First-principles data

protonolysis reaction InF₃(g) + PH₃(g) → In(PH₂)F₂(g) + HF(g) | transition-state theory with Eckart tunneling on PW6B95-D3(BJ)//ωB97X-D3(BJ) (remark: the same calculation in ωB97M-V missed its lab check on rates) | log₁₀ of the second-order rate constant (cm³ molecule⁻¹ s⁻¹) in the infinite-pressure limit at 100 °C -14.5 | log₁₀ of the second-order rate constant (cm³ molecule⁻¹ s⁻¹) in the infinite-pressure limit at 200 °C -14.2 | log₁₀ of the second-order rate constant (cm³ molecule⁻¹ s⁻¹) in the infinite-pressure limit at 300 °C -14.0 | log₁₀ of the second-order rate constant (cm³ molecule⁻¹ s⁻¹) in the infinite-pressure limit at 400 °C -13.8
protolysis MoOF₄ + (CH₃)₃CNH₂ → MoO((CH₃)₃CNH)F₃ + HF (gas phase) | transition-state theory with Eckart tunneling on PW6B95-D3(BJ)//ωB97X-D3(BJ) (remark: the same calculation in ωB97M-V missed its lab check on rates) | log₁₀ of the second-order rate constant (cm³ molecule⁻¹ s⁻¹) in the infinite-pressure limit at 100 °C -18.7 | log₁₀ of the second-order rate constant (cm³ molecule⁻¹ s⁻¹) in the infinite-pressure limit at 200 °C -18.0 | log₁₀ of the second-order rate constant (cm³ molecule⁻¹ s⁻¹) in the infinite-pressure limit at 300 °C -17.4 | log₁₀ of the second-order rate constant (cm³ molecule⁻¹ s⁻¹) in the infinite-pressure limit at 400 °C -17.0
gas-phase ligand exchange Pt(acac)2 + AlI3 → Pt(acac)I + Al(acac)I2, acac: acetylacetonate | transition-state theory with Eckart tunneling on r2SCAN-D4//ωB97X-D3(BJ) (remark: not checked against measurements; a far lower saddle may exist; overstated, as the saddle lies below the reactants; the pair may be trapped as a complex; another path may be far faster) | log₁₀ of the second-order rate constant (cm³ molecule⁻¹ s⁻¹) in the infinite-pressure limit at 100 °C -17.7 | log₁₀ of the second-order rate constant (cm³ molecule⁻¹ s⁻¹) in the infinite-pressure limit at 200 °C -17.4 | log₁₀ of the second-order rate constant (cm³ molecule⁻¹ s⁻¹) in the infinite-pressure limit at 300 °C -17.2 | log₁₀ of the second-order rate constant (cm³ molecule⁻¹ s⁻¹) in the infinite-pressure limit at 400 °C -17.0
the gas-phase ligand exchange Mo(CH3)2F4 + Al(CH3)3 → Mo(CH3)3F3 + Al(CH3)2F | transition-state theory with Eckart tunneling on r2SCAN-D4//ωB97X-D3(BJ) (remark: not checked against measurements; a lower saddle may exist; overstated, as the saddle lies below the reactants; the pair may be trapped as a complex) | log₁₀ of the second-order rate constant (cm³ molecule⁻¹ s⁻¹) in the infinite-pressure limit at 100 °C -11.8 | log₁₀ of the second-order rate constant (cm³ molecule⁻¹ s⁻¹) in the infinite-pressure limit at 200 °C -12.7 | log₁₀ of the second-order rate constant (cm³ molecule⁻¹ s⁻¹) in the infinite-pressure limit at 300 °C -13.2 | log₁₀ of the second-order rate constant (cm³ molecule⁻¹ s⁻¹) in the infinite-pressure limit at 400 °C -13.6
gas-phase oxidative addition of HBr to PtCl₂(CO) to form PtHBrCl₂(CO) | transition-state theory with Eckart tunneling on PBE0-D3(BJ)//ωB97X-D3(BJ) (remark: the same calculation in ωB97M-V missed its lab check on rates; overstated, as the saddle lies below the reactants; may be far slower at low pressure) | log₁₀ of the second-order rate constant (cm³ molecule⁻¹ s⁻¹) in the infinite-pressure limit at 100 °C -11.9 | log₁₀ of the second-order rate constant (cm³ molecule⁻¹ s⁻¹) in the infinite-pressure limit at 200 °C -12.2 | log₁₀ of the second-order rate constant (cm³ molecule⁻¹ s⁻¹) in the infinite-pressure limit at 300 °C -12.3 | log₁₀ of the second-order rate constant (cm³ molecule⁻¹ s⁻¹) in the infinite-pressure limit at 400 °C -12.4
the gas-phase ligand exchange Cu(iPr-amd) + SiH(CH3)3 → CuH + Si(CH3)3(N(C(CH3)(NCH(CH3)2))(CH(CH3)2)), iPr-amd: N,N'-diisopropylacetamidinate | transition-state theory with Eckart tunneling on ωB97M-V//ωB97X-D3(BJ) (remark: not checked against measurements) | log₁₀ of the second-order rate constant (cm³ molecule⁻¹ s⁻¹) in the infinite-pressure limit at 100 °C -18.0 | log₁₀ of the second-order rate constant (cm³ molecule⁻¹ s⁻¹) in the infinite-pressure limit at 200 °C -17.6 | log₁₀ of the second-order rate constant (cm³ molecule⁻¹ s⁻¹) in the infinite-pressure limit at 300 °C -17.3 | log₁₀ of the second-order rate constant (cm³ molecule⁻¹ s⁻¹) in the infinite-pressure limit at 400 °C -17.1
the gas-phase ligand exchange SiF4 + SiCl(CH3)3 → SiClF3 + SiF(CH3)3 | transition-state theory with Eckart tunneling on CCSD(T)//ωB97X-D3(BJ) (remark: not checked against measurements) | log₁₀ of the second-order rate constant (cm³ molecule⁻¹ s⁻¹) in the infinite-pressure limit at 100 °C -38.7 | log₁₀ of the second-order rate constant (cm³ molecule⁻¹ s⁻¹) in the infinite-pressure limit at 200 °C -33.6 | log₁₀ of the second-order rate constant (cm³ molecule⁻¹ s⁻¹) in the infinite-pressure limit at 300 °C -30.2 | log₁₀ of the second-order rate constant (cm³ molecule⁻¹ s⁻¹) in the infinite-pressure limit at 400 °C -27.8
the gas-phase ligand exchange Cu(dmap)2 + Al(CH3)2Cl → Cu(dmap)Cl + Al(dmap)(CH3)2, dmap: 1-dimethylamino-2-propoxide | transition-state theory with Eckart tunneling on PW6B95-D3(BJ)//ωB97X-D3(BJ) (remark: not checked against measurements; in ωB97M-V at 300 °C it's limited by collisions, so only an upper bound; overstated, as the saddle lies below the reactants; the pair may be trapped as a complex) | log₁₀ of the second-order rate constant (cm³ molecule⁻¹ s⁻¹) in the infinite-pressure limit at 100 °C -9.6 | log₁₀ of the second-order rate constant (cm³ molecule⁻¹ s⁻¹) in the infinite-pressure limit at 200 °C -9.5 | log₁₀ of the second-order rate constant (cm³ molecule⁻¹ s⁻¹) in the infinite-pressure limit at 300 °C -9.5 | log₁₀ of the second-order rate constant (cm³ molecule⁻¹ s⁻¹) in the infinite-pressure limit at 400 °C -9.5
abstraction reaction Ta(CH₃)₃Cl₂ + H → Ta(CH₂)(CH₃)₂Cl₂ + H₂ in the gas phase | transition-state theory with Eckart tunneling on PBE0-D3(BJ)//ωB97X-D3(BJ) (remark: not checked against measurements) | log₁₀ of the second-order rate constant (cm³ molecule⁻¹ s⁻¹) in the infinite-pressure limit at 100 °C -12.1 | log₁₀ of the second-order rate constant (cm³ molecule⁻¹ s⁻¹) in the infinite-pressure limit at 200 °C -11.7 | log₁₀ of the second-order rate constant (cm³ molecule⁻¹ s⁻¹) in the infinite-pressure limit at 300 °C -11.4 | log₁₀ of the second-order rate constant (cm³ molecule⁻¹ s⁻¹) in the infinite-pressure limit at 400 °C -11.1
gas-phase abstraction Rh(MeCp)(chd) + O → Rh(cyclo[CH2CHCHCHCHCH])(MeCp) + OH, chd: 1,3-cyclohexadiene | transition-state theory with Eckart tunneling on ωB97M-V//ωB97X-D3(BJ) (remark: not checked against measurements; in ωB97M-V at 300 °C it's limited by collisions, so only an upper bound; overstated, as the saddle lies below the reactants; the pair may be trapped as a complex) | log₁₀ of the second-order rate constant (cm³ molecule⁻¹ s⁻¹) in the infinite-pressure limit at 100 °C -9.2 | log₁₀ of the second-order rate constant (cm³ molecule⁻¹ s⁻¹) in the infinite-pressure limit at 200 °C -9.2 | log₁₀ of the second-order rate constant (cm³ molecule⁻¹ s⁻¹) in the infinite-pressure limit at 300 °C -9.2 | log₁₀ of the second-order rate constant (cm³ molecule⁻¹ s⁻¹) in the infinite-pressure limit at 400 °C -9.1
protonolysis reaction Ti(CH₃)Cl₃ + (CH₃)₂NNH₂ → Ti(CH₃N(CH₃)NH)(CH₃)Cl₂ + HCl in the gas phase | transition-state theory with Eckart tunneling on ωB97M-V//ωB97X-D3(BJ) (remark: this method missed its lab check on rates) | log₁₀ of the second-order rate constant (cm³ molecule⁻¹ s⁻¹) in the infinite-pressure limit at 100 °C -19.1 | log₁₀ of the second-order rate constant (cm³ molecule⁻¹ s⁻¹) in the infinite-pressure limit at 200 °C -18.4 | log₁₀ of the second-order rate constant (cm³ molecule⁻¹ s⁻¹) in the infinite-pressure limit at 300 °C -18.0 | log₁₀ of the second-order rate constant (cm³ molecule⁻¹ s⁻¹) in the infinite-pressure limit at 400 °C -17.6
addition channel of the gas-phase RuO₄ + HF reaction leading to RuO₃(OH)F | transition-state theory with Eckart tunneling on ωB97M-V//ωB97X-D3(BJ) (remark: not checked against measurements; may be far slower at low pressure) | log₁₀ of the second-order rate constant (cm³ molecule⁻¹ s⁻¹) in the infinite-pressure limit at 100 °C -27.3 | log₁₀ of the second-order rate constant (cm³ molecule⁻¹ s⁻¹) in the infinite-pressure limit at 200 °C -24.2 | log₁₀ of the second-order rate constant (cm³ molecule⁻¹ s⁻¹) in the infinite-pressure limit at 300 °C -22.1 | log₁₀ of the second-order rate constant (cm³ molecule⁻¹ s⁻¹) in the infinite-pressure limit at 400 °C -20.6
gas-phase silylation MoH2(EtCp)2 + SiH4 → MoH(EtCp)2(SiH3) + H2 | transition-state theory with Eckart tunneling on PW6B95-D3(BJ)//ωB97X-D3(BJ) (remark: not checked against measurements) | log₁₀ of the second-order rate constant (cm³ molecule⁻¹ s⁻¹) in the infinite-pressure limit at 100 °C -39.6 | log₁₀ of the second-order rate constant (cm³ molecule⁻¹ s⁻¹) in the infinite-pressure limit at 200 °C -34.2 | log₁₀ of the second-order rate constant (cm³ molecule⁻¹ s⁻¹) in the infinite-pressure limit at 300 °C -30.7 | log₁₀ of the second-order rate constant (cm³ molecule⁻¹ s⁻¹) in the infinite-pressure limit at 400 °C -28.2
protonolysis reaction GeH₄(g) + CH₃SH(g) → GeH₃SCH₃(g) + H₂(g) | transition-state theory with Eckart tunneling on PBE0-D3(BJ)//ωB97X-D3(BJ) (remark: the same calculation in ωB97M-V missed its lab check on rates) | log₁₀ of the second-order rate constant (cm³ molecule⁻¹ s⁻¹) in the infinite-pressure limit at 100 °C -38.9 | log₁₀ of the second-order rate constant (cm³ molecule⁻¹ s⁻¹) in the infinite-pressure limit at 200 °C -33.7 | log₁₀ of the second-order rate constant (cm³ molecule⁻¹ s⁻¹) in the infinite-pressure limit at 300 °C -30.0 | log₁₀ of the second-order rate constant (cm³ molecule⁻¹ s⁻¹) in the infinite-pressure limit at 400 °C -27.4
gas-phase protolysis NbCp(CO)4 + HI → NbI(CO)4 + CpH | transition-state theory with Eckart tunneling on PW6B95-D3(BJ)//ωB97X-D3(BJ) (remark: the same calculation in ωB97M-V missed its lab check on rates) | log₁₀ of the second-order rate constant (cm³ molecule⁻¹ s⁻¹) in the infinite-pressure limit at 100 °C -30.9 | log₁₀ of the second-order rate constant (cm³ molecule⁻¹ s⁻¹) in the infinite-pressure limit at 200 °C -27.4 | log₁₀ of the second-order rate constant (cm³ molecule⁻¹ s⁻¹) in the infinite-pressure limit at 300 °C -25.0 | log₁₀ of the second-order rate constant (cm³ molecule⁻¹ s⁻¹) in the infinite-pressure limit at 400 °C -23.4
the gas-phase ligand exchange Rh(Me-amd)(CO)2 + SiH2Cl2 → RhCl(CO)2 + SiH2ClN(C(CH3)(NCH3))(CH3), Me-amd: N,N'-dimethylacetamidinate | transition-state theory with Eckart tunneling on PW6B95-D3(BJ)//ωB97X-D3(BJ) (remark: not checked against measurements; a lower saddle may exist) | log₁₀ of the second-order rate constant (cm³ molecule⁻¹ s⁻¹) in the infinite-pressure limit at 100 °C -20.1 | log₁₀ of the second-order rate constant (cm³ molecule⁻¹ s⁻¹) in the infinite-pressure limit at 200 °C -19.3 | log₁₀ of the second-order rate constant (cm³ molecule⁻¹ s⁻¹) in the infinite-pressure limit at 300 °C -18.7 | log₁₀ of the second-order rate constant (cm³ molecule⁻¹ s⁻¹) in the infinite-pressure limit at 400 °C -18.3
bimolecular gas-phase exchange RuOF₄ + BCl₃ → RuOClF₃ + BCl₂F | transition-state theory with Eckart tunneling on PW6B95-D3(BJ)//ωB97X-D3(BJ) (remark: not checked against measurements; part of the path wasn't followed, so the barrier may be higher) | log₁₀ of the second-order rate constant (cm³ molecule⁻¹ s⁻¹) in the infinite-pressure limit at 100 °C -18.3 | log₁₀ of the second-order rate constant (cm³ molecule⁻¹ s⁻¹) in the infinite-pressure limit at 200 °C -17.5 | log₁₀ of the second-order rate constant (cm³ molecule⁻¹ s⁻¹) in the infinite-pressure limit at 300 °C -16.9 | log₁₀ of the second-order rate constant (cm³ molecule⁻¹ s⁻¹) in the infinite-pressure limit at 400 °C -16.5
the gas-phase protolysis B(CH3)3 + HI → BI(CH3)2 + CH4 | transition-state theory with Eckart tunneling on ωB97M-V//ωB97X-D3(BJ) (remark: this method missed its lab check on rates) | log₁₀ of the second-order rate constant (cm³ molecule⁻¹ s⁻¹) in the infinite-pressure limit at 100 °C -24.3 | log₁₀ of the second-order rate constant (cm³ molecule⁻¹ s⁻¹) in the infinite-pressure limit at 200 °C -22.0 | log₁₀ of the second-order rate constant (cm³ molecule⁻¹ s⁻¹) in the infinite-pressure limit at 300 °C -20.4 | log₁₀ of the second-order rate constant (cm³ molecule⁻¹ s⁻¹) in the infinite-pressure limit at 400 °C -19.3
gas-phase abstraction Rh(C2H4)2(acac) + Cl → Rh(CH3C(O)CHC(CH2)O)(C2H4)2 + HCl, acac: acetylacetonate | transition-state theory with Eckart tunneling on PW6B95-D3(BJ)//ωB97X-D3(BJ) (remark: not checked against measurements; a lower saddle may exist; the pair may be trapped as a complex) | log₁₀ of the second-order rate constant (cm³ molecule⁻¹ s⁻¹) in the infinite-pressure limit at 100 °C -9.4 | log₁₀ of the second-order rate constant (cm³ molecule⁻¹ s⁻¹) in the infinite-pressure limit at 200 °C -9.5 | log₁₀ of the second-order rate constant (cm³ molecule⁻¹ s⁻¹) in the infinite-pressure limit at 300 °C -9.6 | log₁₀ of the second-order rate constant (cm³ molecule⁻¹ s⁻¹) in the infinite-pressure limit at 400 °C -9.8
protonolysis reaction SiH(CH₃)₃(g) + CH₃CH₂OH(g) → SiH(CH₃)₂(OCH₂CH₃)(g) + CH₄(g) | transition-state theory with Eckart tunneling on PBE0-D3(BJ)//ωB97X-D3(BJ) (remark: the same calculation in ωB97M-V missed its lab check on rates) | log₁₀ of the second-order rate constant (cm³ molecule⁻¹ s⁻¹) in the infinite-pressure limit at 100 °C -37.6 | log₁₀ of the second-order rate constant (cm³ molecule⁻¹ s⁻¹) in the infinite-pressure limit at 200 °C -32.8 | log₁₀ of the second-order rate constant (cm³ molecule⁻¹ s⁻¹) in the infinite-pressure limit at 300 °C -29.6 | log₁₀ of the second-order rate constant (cm³ molecule⁻¹ s⁻¹) in the infinite-pressure limit at 400 °C -27.4
protonolysis reaction SiH(OCH₃)₃(g) + H₂(g) → SiH₂(OCH₃)₂(g) + CH₃OH(g) | transition-state theory with Eckart tunneling on CCSD(T)//ωB97X-D3(BJ) (remark: the same calculation in ωB97M-V missed its lab check on rates) | log₁₀ of the second-order rate constant (cm³ molecule⁻¹ s⁻¹) in the infinite-pressure limit at 100 °C -44.2 | log₁₀ of the second-order rate constant (cm³ molecule⁻¹ s⁻¹) in the infinite-pressure limit at 200 °C -37.6 | log₁₀ of the second-order rate constant (cm³ molecule⁻¹ s⁻¹) in the infinite-pressure limit at 300 °C -33.2 | log₁₀ of the second-order rate constant (cm³ molecule⁻¹ s⁻¹) in the infinite-pressure limit at 400 °C -30.1
protonolysis reaction SnCl₂F₂(g) + HF(g) → SnClF₃(g) + HCl(g) | transition-state theory with Eckart tunneling on PW6B95-D3(BJ)//ωB97X-D3(BJ) (remark: the same calculation in ωB97M-V missed its lab check on rates) | log₁₀ of the second-order rate constant (cm³ molecule⁻¹ s⁻¹) in the infinite-pressure limit at 100 °C -20.9 | log₁₀ of the second-order rate constant (cm³ molecule⁻¹ s⁻¹) in the infinite-pressure limit at 200 °C -19.3 | log₁₀ of the second-order rate constant (cm³ molecule⁻¹ s⁻¹) in the infinite-pressure limit at 300 °C -18.2 | log₁₀ of the second-order rate constant (cm³ molecule⁻¹ s⁻¹) in the infinite-pressure limit at 400 °C -17.3
gas-phase abstraction Co(EtCp)2 + H → Co(cyclo[C(CHCH3)CHCHCHCH])(EtCp) + H2 | transition-state theory with Eckart tunneling on ωB97M-V//ωB97X-D3(BJ) (remark: not checked against measurements) | log₁₀ of the second-order rate constant (cm³ molecule⁻¹ s⁻¹) in the infinite-pressure limit at 100 °C -12.8 | log₁₀ of the second-order rate constant (cm³ molecule⁻¹ s⁻¹) in the infinite-pressure limit at 200 °C -12.4 | log₁₀ of the second-order rate constant (cm³ molecule⁻¹ s⁻¹) in the infinite-pressure limit at 300 °C -12.1 | log₁₀ of the second-order rate constant (cm³ molecule⁻¹ s⁻¹) in the infinite-pressure limit at 400 °C -11.8
the gas-phase oxidative addition RhCl3 + HF → RhHCl3F | transition-state theory with Eckart tunneling on PW6B95-D3(BJ)//ωB97X-D3(BJ) (remark: the same calculation in ωB97M-V missed its lab check on rates; a ground state's spin is unsure; part of the path wasn't followed, so the barrier may be higher; needs a change of spin, so may be far slower; may be far slower at low pressure; a path in another spin may be far faster) | log10(k_∞/cm³ molecule⁻¹ s⁻¹) at 100 °C on the triplet surface -35.2 | log10(k_∞/cm³ molecule⁻¹ s⁻¹) at 200 °C on the triplet surface -30.3 | log10(k_∞/cm³ molecule⁻¹ s⁻¹) at 300 °C on the triplet surface -27.1 | log10(k_∞/cm³ molecule⁻¹ s⁻¹) at 400 °C on the triplet surface -24.8